Calculated properties

[DFT (r2SCAN)] VAu₃ (#221) (remark: doubtful): D(E) averaged from about 0.4 eV below to about 0.4 eV above E_F = 0.854 states/eV per atom